{"compound": "S4 Sn1 Ta1", "space_group": "P2/m", "system": "in the unit cell of TaPtS4", "method": "DFT (PBE)", "density of states N(E) averaged over approximately E_F ± 0.2 eV [states/eV per atom]": 0.385}
{"compound": "Co1 O2 Zn1", "space_group": "Cm", "method": "DFT (PBEsol)", "formation energy from the elements [eV/atom]": -1.03}